Calculated properties

* PdNi6AuIn4 (Pmm2): PBE DOS within ~0.4 eV of EF 0.755 states/eV per atom
* Ba₂FeNbO₆ (barium iron niobate) (P4/mmm, No. 123), P4/mmm ordered phase, 33% dissimilar pairs: RPBE (remark: not the ground state) DOS within ~0.4 eV of EF 0.172 states/eV per atom, spin polarisation of the electronic states near the Fermi level -46.16 %, highest spin magnetic moment among all atomic sites 3.761 μB
* Ta₃NbSe₁₀ (Pmm2, No. 25): PBEsol DOS within ~0.4 eV of EF 0.456 states/eV per atom
* WMoTe₄ (P2₁/m, No. 11), +1.5% [100] uniaxial strain: PBE+D3(BJ) DOS within ~0.4 eV of EF 0.351 states/eV per atom, strain energy Es 2.261 meV/atom, uniaxial tensile stress (negative in compression) 1.973 GPa
* HgCuMgO₃ (Pmm2, No. 25), under an applied pressure of 12 GPa: r2SCAN DOS within ~0.4 eV of EF 0.408 states/eV per atom
* Hf3Cr2Al3 (P63/mcm): PBEsol DOS within ~0.4 eV of EF 0.799 states/eV per atom
* TaMoS₂Se₂ (P3m1, No. 156), (0001) biaxial strain, ε = -1.5%: rev-vdW-DF2 DOS within ~0.4 eV of EF 0.358 states/eV per atom, strain energy Es 7.054 meV/atom, average in-plane stress (tensile positive) -3.768 GPa
* TaPt₄S₁₀ (C2/m, No. 12): PBE+D3(BJ) (remark: doubtful) DOS within ~0.4 eV of EF 0.261 states/eV per atom
* Th2P2SeS (P21/m): PBEsol DOS within ~0.4 eV of EF 0.297 states/eV per atom
* Ta₃Ru₂Rh₂Co₅ (Pmm2, No. 25), (001) biaxial strain, ε = +1.5%: PBE DOS within ~0.4 eV of EF 1.049 states/eV per atom, strain energy Es 5.916 meV/atom, average in-plane stress (tensile positive) 4.724 GPa
* Sn₅Si₇ (Cm, No. 8), (001) biaxial strain, ε = +1%: PBEsol DOS within ~0.4 eV of EF 0.097 states/eV per atom, strain energy Es 2.128 meV/atom, average in-plane stress (tensile positive) 1.327 GPa
* TaNb₂N₃ (P2₁/m, No. 11), +1% [001] uniaxial strain: PBEsol DOS within ~0.4 eV of EF 0.407 states/eV per atom, strain energy Es 0.781 meV/atom, uniaxial tensile stress (negative in compression) 2.512 GPa
* Li₂Pb₅ (P4/mbm, No. 127): PBEsol (remark: doubtful: the k-mesh, or the interpolation on it, may be too coarse) DOS within ~0.4 eV of EF 0.392 states/eV per atom
* Ti₈CN₇ (Cmmm, No. 65), (001) biaxial strain, ε = +2%: r2SCAN DOS within ~0.4 eV of EF 0.404 states/eV per atom, strain energy Es 14.68 meV/atom, average in-plane stress (tensile positive) 12.00 GPa
* Hf₂ZrNbO₈ (Pmm2, No. 25), +0.75% [100] uniaxial strain: AM05 (remark: doubtful) DOS within ~0.4 eV of EF 0.256 states/eV per atom
* Nb₄SSe₇ (P3m1, No. 156), (0001) biaxial strain, ε = -1%: LDA (remark: doubtful) DOS within ~0.4 eV of EF 0.687 states/eV per atom
* NbMo₂WS₈ (Imm2, No. 44): r2SCAN+rVV10 (remark: doubtful) DOS within ~0.4 eV of EF 0.217 states/eV per atom
* AuCu₉Ga₂ (P3m1, No. 156), (0001) biaxial strain, ε = -0.8%: PBE (remark: doubtful) DOS within ~0.4 eV of EF 0.322 states/eV per atom
* Sn2CGe (Cm): r2SCAN DOS within ~0.4 eV of EF 0.123 states/eV per atom
* spinel trinickel tetrasulfide: LAK DOS within ~0.4 eV of EF 0.479 states/eV per atom
* Li₈WO₆ (R3̄, No. 148), +3% equibiaxial strain in (0001), other strain components zero: PBE (remark: doubtful) DOS within ~0.4 eV of EF 0.461 states/eV per atom
* Hf2ZrCN2 (C2), C2 order: PW91 DOS within ~0.4 eV of EF 0.268 states/eV per atom
* HfTi₅N₆ (C2/m, No. 12), (010) biaxial strain, ε = -0.8%: RPBE DOS within ~0.4 eV of EF 0.432 states/eV per atom, strain energy Es 2.171 meV/atom, average in-plane stress (tensile positive) -4.387 GPa
* TiRh₂CuAl₈ (Cmmm, No. 65), +3% [001] uniaxial strain: PBE DOS within ~0.4 eV of EF 0.390 states/eV per atom, strain energy Es 8.697 meV/atom, uniaxial tensile stress (negative in compression) 5.257 GPa